Relaxed structures from a DFT study of a free-standing (001) film of 6 cation layers cut from polar orthorhombic (Pca21) Hf0.5Zr0.5O2; polar axis c, Hf and Zr in alternate planes, with 1 × (O replaced by N on the positive face and H⁺ added on the negative face) per 26 Å² cell

They can include metastable forms, forms that only their symmetry keeps from distorting, and reference structures, such as a clean host or a free molecule. Many lattices were held, and may come from another functional. Learned potentials proposed many of the starting structures, and made any amorphous part.

A film (1 H, 6 Hf, 1 N, 23 O and 6 Zr atoms), relaxed in r2SCAN+rVV10:
37
Lattice="5.0381 0 0 -0.0016 5.2489 0 0 0 29.4" pbc="T T F"
O 4.662 1.087 6.993
O 0.493 3.715 7.196
Zr 4.097 2.673 8.013
Hf 0.908 0.157 8.176
O 2.439 1.41 8.901
O 2.605 4.083 8.971
N 4.955 1.589 9.561
O 0.082 4.253 9.7
Hf 3.579 0.204 10.319
Zr 1.439 2.782 10.28
O 2.284 1.306 11.56
O 2.748 3.953 11.599
O 4.644 0.606 12.233
O 0.414 3.225 12.252
Zr 3.715 2.4 12.863
Hf 1.324 5.004 12.877
O 2.302 1.172 14.108
O 2.724 3.819 14.138
O 0.36 4.519 14.738
O 4.634 1.892 14.773
Hf 3.659 0.111 15.386
Zr 1.354 2.726 15.375
O 2.314 1.315 16.639
O 2.726 3.962 16.676
O 4.666 0.609 17.259
O 0.402 3.236 17.273
Zr 3.718 2.4 17.891
Hf 1.299 4.988 17.954
O 2.339 1.185 19.096
O 2.748 3.808 19.196
O 4.729 1.857 19.853
O 0.354 4.512 19.857
Hf 3.576 0.15 20.381
Zr 1.501 2.643 20.459
O 2.449 1.372 21.601
O 2.689 4.055 21.753
H 2.287 4.638 22.407
